| formula | system | method | remark | result |
|---|---|---|---|---|
| parallel bilayer of GaSe-type AlSe on SnS2 midway between AbC AbbA and AbC BccB stacking | sites lettered from the bottom, anions in capitals, strained to a common lattice | HSE06-D3(BJ) on r²SCAN+rVV10 geometries | not checked against measurements; sensitive to the layer spacing, which this method didn't relax | energy relative to AbC AbbA stacking 22.21 meV per unit cell |
| hydrogenated amorphous carbon (a-C:H) with 36% H (modelled as C96H54) | reaction C=C + HBr → C(Br)-CH of one molecule with one C=C bond, at one 1.37 Å bond picked for a low product, with the attacked C bonded to 1 H and 2 C, and the double bond's other C to 3 C at angles of 108° and 127° to the bond | r²SCAN+rVV10 | the glass is a bond-switching model; other bonds change too; the molecule is no longer intact at the start | zero-point vibrational energy correction for the pre-reactive complex with respect to the separated molecule and glass 0.14 eV |
| gaseous NbF5(OH2) | name: aquapentafluoroniobium | G0W0@ωB97X-D3(BJ)//ωB97X-D3(BJ) | not checked against measurements | ionization energy of occupied level 7, counted from the highest, degenerate levels grouped 16.9 eV; ionization energy of occupied level 8, counted from the highest, degenerate levels grouped 17.6 eV; ionization energy of occupied level 9, counted from the highest, degenerate levels grouped 18.4 eV; ionization energy of occupied level 10, counted from the highest, degenerate levels grouped 21.5 eV; ionization energy of occupied level 11, counted from the highest, degenerate levels grouped 34.9 eV; ionization energy of occupied level 12, counted from the highest, degenerate levels grouped 35.5 eV |
| W(110)-(2×1) with 0.5 ML of O in threefold hollow sites | C atom (in CH2O; bonded to H and O, and to W of the surface) of reacted HCOOH (split into CH2O (on W) and O (on W)), coverage 0.88 per nm² | r²SCAN on r²SCAN+rVV10 geometries | other products may be lower | initial-state Bader charge of C (no core hole) 0.22 e; atoms-in-molecules (AIM) charge on C with the core vacancy present and its charge counted -0.54 e; ΔN_Bader of the adsorbate (core-hole state minus ground state, overestimates charge transfer) 1.02 |
| Si2H6(ads) → SiH3SiH2(ads) + H(ads) on Me-amd-precovered (3.2 nm⁻²) Co/Si-terminated CoSi(100) | 1.56 nm² cell, Me-amd: N,N'-dimethylacetamidinate | rev-vdW-DF2 | the layer has a lower arrangement that the search missed | length of the breaking Si-H bond in the transition state 2.40 Å; abs(ν_imag) at the TS, rigid slab 420 1/cm; net QTAIM charge on the adsorbate in the transition state -0.29 e; ZPE difference between transition state and initial state -0.06 eV |
| bare Re(0001) | ordered monolayer of the thiol C6H6S (R-SH → RS* + ½ H2, R = phenyl), 4.36 molecules per nm², 2 per cell | rev-vdW-DF2 | this kind of calculation missed its lab check; such tilts were far too large | average chain tilt angle with respect to the surface normal 29 degrees |
| GaP | Be replacing Ga (Be_Ga), charge -1, Td symmetry, local vibrational mode: the 3rd highest of 3, mostly of atoms other than the defect's Be, 3-fold degenerate, in a phonon gap | HSE06 at r²SCAN's lattice | its lab check passed, but had no case like this | ω_harm (64-site cell, 1 k-point) 289 1/cm |
| hydroxylated α-Al2O3(0001) surface with 15.3 bridging OH groups per nm² | band of the bend of OH bonded to two Al (the highest in wavenumber of 4 such; 4 modes per cell) at the reacting site after the step O-H* + MoF6 → O-MoF5* + HF, 1.4 nm² cell | rev-vdW-DF2 | such values missed their lab check in r2SCAN+rVV10; the product may have lower forms | harmonic freq. (intensity-weighted avg.) 947 1/cm |